Relaxed structures from a DFT study of the gas-phase ligand exchange ScHBr2 + SiH4 → ScH2Br + SiH3Br

They can include metastable forms and fragments. Learned potentials proposed many of the starting structures.

The reactants' complex (2 Br, 5 H, 1 Sc and 1 Si atoms, singlet), relaxed in ωB97X-D3(BJ):
9
pbc="F F F"
Sc -0.076 -1.362 0.56
Br 0.197 -3.016 -1.212
Br 1.654 -0.498 2.062
H -1.694 -1.442 1.307
Si 0.002 1.323 -0.549
H -0.981 0.726 0.424
H 0.868 2.317 0.104
H -0.75 1.84 -1.711
H 0.781 0.113 -0.985
